We ran r²SCAN on interstitial O in amorphous InGaZnO4 (cooled at 270 K/ps) (at a site where it rests at charge 0 as a peroxide ion, with O bonded to Ga at 1.95 Å, Zn at 2.02 Å, and O bonded to Zn at 1.95 Å, In at 2.15 Å) (remark: a learned potential made the glass; not checked against measurements, and a related check on crystals missed; one site in one model) and found that its (0/2−) CTL above the VBM is 0.54 eV. We ran HSE06 on a F substitutional in cubic diamond (C) (spin-polarized, total moment 1 μB at charge state +2 and 0 μB at charge state +1) (remark: may be a broken-symmetry spin state) and found that its (2+/+) CTL above the VBM is 0.20 eV and its (2+/+) CTL below the CBM is 5.09 eV. We ran HSE06 on Sn on P's site in free-standing monolayer phosphorene (remark: the same atoms are lower as another defect; such values missed their lab check) and found that its (+/0) CTL above the VBM is -0.22 eV, its (+/0) CTL below the CBM is 1.81 eV and its (+1/0) charge transition level relative to the vacuum level is -5.67 eV. We ran HSE06 on the titanium adatom defect on an unsupported 2H-WS₂ monolayer with 4% in-plane biaxial tensile strain (remark: such values missed their lab check) and found that its (+/0) CTL above the VBM is 0.67 eV, its (+/0) CTL below the CBM is 0.71 eV and its (+1/0) charge transition level relative to the vacuum level is -5.21 eV. When interstitial F in 1T-HfS₂ is calculated with DD-RSH-CAM (remark: a lower state may be missing; this method missed its lab check), the (+/−) CTL above the VBM is 0.76 eV and the (+/−) CTL below the CBM is 1.28 eV. We ran rev-vdW-DF2 on the O adatom on free-standing monolayer GeS (puckered) (remark: the same atoms are lower as another defect; an unsure charge correction; such values missed their lab check) and found that its (2+/0) CTL above the VBM is -0.58 eV, its (2+/0) CTL below the CBM is 2.23 eV, its (+2/0) charge transition level relative to the vacuum level is -5.73 eV, its (0/2−) CTL above the VBM is 1.44 eV, its (0/2−) CTL below the CBM is 0.21 eV and its (0/-2) charge transition level relative to the vacuum level is -3.72 eV. We ran r²SCAN with HSE06 band edges on substitutional C on the O site in wurtzite BeO [P6₃mc] (remark: an unsure finite-size correction; the host's gap may be too narrow) and found that its (4+/3+) CTL above the VBM is 1.66 eV and its (4+/3+) CTL below the CBM is 7.91 eV. When substitutional B on the Ga site in GaN (spin-polarized, total moment 1 μB at charge state +1 and 0 μB at charge state 0) is calculated with DD-r²SCAN, the (+/0) CTL above the VBM is 0.44 eV and the (+/0) CTL below the CBM is 3.25 eV. When the C self-interstitial in 4H-SiC [P6₃mc] (spin-polarized, total moment 0 μB at charge state +2 and 1 μB at charge state +1) is calculated with DD-r²SCAN, the (2+/+) CTL above the VBM is 1.08 eV and the (2+/+) CTL below the CBM is 2.43 eV. We ran rev-vdW-DF2 on titanium atom replacing sulfur in a free-standing 2H-MoS₂ monolayer (remark: such values missed their lab check) and found that its (+/0) CTL above the VBM is 0.16 eV, its (+/0) CTL below the CBM is 1.57 eV, its (+1/0) charge transition level relative to the vacuum level is -6.00 eV, its (0/−) CTL above the VBM is 1.99 eV, its (0/−) CTL below the CBM is -0.26 eV and its (0/-1) charge transition level relative to the vacuum level is -4.17 eV. We ran HSE06 on substitutional P on the O site in sinoite (Si₂ON₂) (remark: the host's gap may be too narrow; not checked against measurements) and found that its (+/0) CTL above the VBM is 1.20 eV, its (+/0) CTL below the CBM is 5.40 eV, its (0/−) CTL above the VBM is 2.96 eV and its (0/−) CTL below the CBM is 3.63 eV. When substitutional Fe on the Si site in α-quartz SiO₂ [P3₂21] is calculated with r²SCAN with HSE06 band edges (remark: less sure for a partly filled d or f shell; an unsure finite-size correction; the host's gap may be too narrow; this method missed its lab check), the (−/2−) CTL above the VBM is 7.34 eV and the (−/2−) CTL below the CBM is 0.46 eV. We ran HSE06 on Rh on Si's site in beta-Si3N4 [P63/m] (net spin 1 μB at charge 0 and 2 μB at charge -1) and found that its (0/−) CTL above the VBM is 2.13 eV and its (0/−) CTL below the CBM is 3.63 eV. When interstitial As in ordered Hf₀.₅Zr₀.₅O₂ [P2₁] (alloy with an ordered atomic arrangement) is calculated with G0W0 from r²SCAN + r²SCAN relaxation energies (remark: a lower state may be missing; the guest may have taken a host atom's site; the host's gap may be too narrow; not converged with the cell's size; not checked against measurements), the (−/3−) CTL above the VBM is 3.91 eV. We ran HSE06 on interstitial Mo in tetragonal rutile SnO₂ (remark: a lower state may be missing; less sure for a partly filled d or f shell; the host's gap may be too narrow; this method missed its lab check) and found that its (3+/2+) CTL above the VBM is 2.53 eV and its (3+/2+) CTL below the CBM is 0.33 eV. When substitutional Mo on the Hf site in HfO₂ [Pca2₁] is calculated with r²SCAN with HSE06 band edges (remark: less sure for a partly filled d or f shell; a charge may not be stable; the host's gap may be too narrow), the (−/2−) CTL above the VBM is 5.17 eV, the (−/2−) CTL below the CBM is 0.91 eV, the (2−/3−) CTL above the VBM is 5.27 eV, the (2−/3−) CTL below the CBM is 0.81 eV, the (3−/4−) CTL above the VBM is 5.43 eV and the (3−/4−) CTL below the CBM is 0.66 eV. We ran HSE06 on substitutional As on the Ge site in cristobalite-like GeSe₂ [I-42d] (remark: a charge may not be stable; the host's gap may be too narrow; this method missed its lab check) and found that its (+/0) CTL above the VBM is 1.21 eV, its (+/0) CTL below the CBM is 1.27 eV, its (0/−) CTL above the VBM is 1.26 eV and its (0/−) CTL below the CBM is 1.22 eV. We ran r²SCAN on substitutional Os on the Al site in α-Al₂O₃ [R-3c] (spin-polarized, total moment 2 μB at charge state +3 and 3 μB at charge state +2) (remark: one charge would lose its carrier to a band; this method missed its lab check) and found that its (3+/2+) CTL above the VBM is -0.29 eV and its (3+/2+) CTL below the CBM is 7.44 eV. When In_Sn point defect in unsupported puckered 2D SnSe is calculated with r²SCAN+rVV10 (remark: such values missed their lab check), the (+/−) CTL above the VBM is 0.50 eV, the (+/−) CTL below the CBM is 0.88 eV and the (+1/-1) charge transition level relative to the vacuum level is -4.15 eV. We ran HSE06 on Mo on Te's site beside a vacancy of Te in the same plane in free-standing monolayer 2H-MoTe2 (remark: such values missed their lab check) and found that its (2+/+) CTL above the VBM is -0.38 eV, its (2+/+) CTL below the CBM is 1.95 eV and its (+2/+1) charge transition level relative to the vacuum level is -5.59 eV. We ran DD-RSH-CAM on O on F's site in α-AlF3 [R-3c] (remark: the host's gap may be too wide; this method missed its lab check) and found that its (+/0) CTL above the VBM is 5.32 eV, its (+/0) CTL below the CBM is 10.20 eV, its (0/−) CTL above the VBM is 8.91 eV and its (0/−) CTL below the CBM is 6.60 eV. When an extra Ru atom in amorphous SiO₂ with one OH group per six Si (averaged over the lowest-energy site in each cell) is calculated with r²SCAN (remark: not checked against measurements; the glass is a bond-switching model), the (2+/+) CTL above the VBM is 1.61 eV, the (+/0) CTL above the VBM is 3.25 eV and the (0/−) CTL above the VBM is 4.63 eV. We ran DD-r²SCAN on the Ga self-interstitial in GaP (lowest-energy configuration for each charge state) (remark: not checked against measurements) and found that its (2+/+) CTL above the VBM is 0.59 eV, its pressure coefficient of ε(+2/+1) − E_V is -18 meV/GPa and its pressure coefficient of the (+2/+1) transition level relative to the conduction band, as depth below the CBM is 1 meV/GPa. When N on O's site in amorphous In-Ga-Zn oxide (In:Ga:Zn = 2:3:1) (at an O site originally bonded to Ga at 1.91 Å, Zn at 1.95 Å, Zn at 1.98 Å, In at 2.20 Å) is calculated with r²SCAN (remark: a learned potential made the glass; not checked against measurements, and a related check on crystals missed; one site in one model; includes a lasting rearrangement of the glass), the (+/−) CTL above the VBM is 0.72 eV.